Computed values

We ran PBEsol on the (110) surface of half-Heusler TiFeSb (4.2 Å slab) and found that its electron work function is 4.1 eV. When the (100) surface of TiIrSi₂ (Pmn2₁) (7.8 Å slab) is calculated with PBEsol, the electron work function is 4.8 eV.